{"formula": "A15 V3Si", "sg": "Pm-3n, #223", "case": "-3% [110] uniaxial strain, lateral dimensions fixed", "xc": "PET-MAD-S 1.6 (machine-learned potential)", "strain energy per atom [meV/atom]": 11.06, "uniaxial normal stress (compression negative) [GPa]": -9.369}
{"formula": "tetragonal Ti4IrAu", "sg": "P4/mmm, #123", "xc": "hybrid DFT (HSE06)", "lowest zone-centre optic mode frequency (negative when imaginary) [cm^-1]": 74.16}
{"formula": "orthorhombic HfVCSi", "sg": "Pmn2_1, #31", "xc": "v2-sregTM", "density of states within about 0.2 eV of the Fermi energy [states/eV per atom]": 0.607}
{"formula": "tetragonal SrMgZn", "sg": "P4/nmm, #129", "xc": "hybrid DFT (HSE06)", "remark": "without LO-TO splitting", "highest optical phonon frequency at Γ [cm^-1]": 215}
{"formula": "monoclinic CdBiS2I", "sg": "C2/m, #12", "xc": "mTASK", "electron band mass [m_e]": 0.43}
{"formula": "monoclinic TiSnS3Se", "sg": "Cm, #8", "xc": "MN15-L", "remark": "doubtful: so small a gap may close between the k-points", "calculated E_g [eV]": 0.02}
{"formula": "tetragonal ordered Mg0.5Cd0.5PbAs2", "sg": "I-4, #82", "xc": "TASK", "remark": "doubtful: the gap is so narrow that the bands may be crossed or inverted", "calculated lowest direct bandgap [eV]": 0.069}
{"formula": "ZrHfSe2Te2", "sg": "P2/m", "xc": "vdW-DF3-opt2", "E_f [eV/atom]": -1.10}
{"formula": "orthorhombic TaZr2TiN4", "sg": "Cmmm, #65", "xc": "DFT (r2SCAN)", "ρ_calc [g/cc]": 8.732, "⟨d_NN⟩ [Å]": 2.225, "mean Ta-site bond distance (CN = 6) [Å]": 2.240}
{"formula": "tetragonal Lu2Ga", "sg": "I4/mmm, #139", "xc": "DFT (PBEsol)", "remark": "without LO-TO splitting", "highest optical phonon frequency at Γ [cm^-1]": 151}
{"formula": "tetragonal RuB", "sg": "I4_1md, #109", "xc": "r²SCAN+D3(BJ)-ATM", "density of states within about 0.2 eV of the Fermi energy [states/eV per atom]": 0.604, "mean magnitude of the group velocity on the Fermi surface [10⁵ m/s]": 3.294, "polarization-averaged intraband plasma energy [eV]": 4.722, "ab-plane unscreened plasma frequency [eV]": 5.146, "unscreened plasma frequency along c [eV]": 3.732, "orientation-averaged ρλ product [10⁻¹⁶ Ω m²]": 9.842}
{"formula": "orthorhombic AgYGaSn", "sg": "Pmmm, #47", "xc": "DFT (PBEsol)", "polycrystalline Poisson's ratio ν (Hill average)": 0.282, "aggregate compressional wave velocity V_P [km s⁻¹]": 4.164, "transverse wave speed c_T in a polycrystalline solid [km s⁻¹]": 2.293, "θ_D^el [K]": 276.8}